{"compound": "acid dissociation [Au(C2H4NO2)(H2O)] ⇌ [Au(C2H4NO2)(OH)]⁻ + H⁺ in water", "system": "ligand, in any protonation state: glycinate", "method": "ωB97M-V/SMD//B3LYP-D4 with 12 explicit outer waters", "remark": "this method missed its lab check; the method's mean absolute error on like measurements is 1.6 log units", "pK_a at 25 °C": 5.3, "standard free energy of reaction (ΔG°_r, 25 °C) [kJ mol⁻¹]": 30.4}
{"compound": "acid dissociation [Pt(SO4)(H2O)3] ⇌ [Pt(SO4)(OH)(H2O)2]⁻ + H⁺ in water", "system": "ligand, in any protonation state: sulfate", "method": "PBE0-D3(BJ)/SMD//B3LYP-D4 with no outer waters and a literature proton hydration energy", "remark": "the same calculation in ωB97M-V/SMD missed its lab check; the method's mean absolute error on like measurements is 4.1 log units", "pK_a at 25 °C": 3.6}
{"compound": "H⁺ release from aqueous [Au(C3H4N2)(H2O)]⁺ to form dissolved [Au(C3H4N2)(OH)]", "system": "ligand, in any protonation state: pyrazole", "method": "r²SCAN-D4/SMD//B3LYP-D4 with 12 explicit outer waters", "remark": "the same calculation in ωB97M-V/SMD missed its lab check; the method's mean absolute error on like measurements is 2.6 log units", "pK_a at 25 °C": 4.0}
{"compound": "[Zr(H3SiO4)2(OH)2(H2O)3] = [Zr(H3SiO4)2(OH)3(H2O)]⁻ + H2O + H⁺ in water", "system": "ligand, in any protonation state: silicate", "method": "PBE0-D3(BJ)/SMD//B3LYP-D4 with 12 explicit outer waters", "remark": "the same calculation in ωB97M-V/SMD missed its lab check; the method's mean absolute error on like measurements is 2.2 log units", "pK_a at 25 °C": 4.3}
{"compound": "formation of [TaO(C6H4O2)(OH)3]²⁻(aq) and H⁺(aq) from [TaO(C6H4O2)(OH)2(H2O)]⁻(aq)", "system": "ligand, in any protonation state: catecholate", "method": "ωB97M-V/C-PCM//B3LYP-D4 with no outer waters and a literature proton hydration energy", "remark": "the same calculation in ωB97M-V/SMD missed its lab check", "pK_a at 25 °C": 11.9}
{"compound": "the aqueous equilibrium [Ce(SO4)(H2O)7]²⁺ + H2O ⇌ [Ce(SO4)(OH)(H2O)7]⁺ + H⁺", "system": "ligand, in any protonation state: sulfate", "method": "r²SCAN-D4/SMD//B3LYP-D4 with no outer waters and a literature proton hydration energy", "remark": "the same calculation in ωB97M-V/SMD missed its lab check; the method's mean absolute error on like measurements is 4.0 log units", "pK_a at 25 °C": -1.9}
{"compound": "the aqueous equilibrium [Cr(C4H4O6)(H2O)4]⁺ ⇌ [Cr(C4H3O6)(H2O)3] + H2O + H⁺", "system": "ligand, in any protonation state: L-tartrate", "method": "r²SCAN-D4/SMD//B3LYP-D4 with no outer waters and a literature proton hydration energy", "remark": "the same calculation in ωB97M-V/SMD missed its lab check; the method's mean absolute error on like measurements is 4.0 log units", "pK_a at 25 °C": -2.0}
{"compound": "formation of [Zn(C10H12N2O8)]²⁻(aq) and H⁺(aq) from [Zn(C10H13N2O8)]⁻(aq)", "system": "ligand, in any protonation state: ethylenediaminetetraacetate", "method": "PBE0-D3(BJ)/SMD//B3LYP-D4 with no outer waters and a literature proton hydration energy", "remark": "the same calculation in ωB97M-V/SMD missed its lab check; the method's mean absolute error on like measurements is 4.1 log units", "pK_a at 25 °C": 4.1}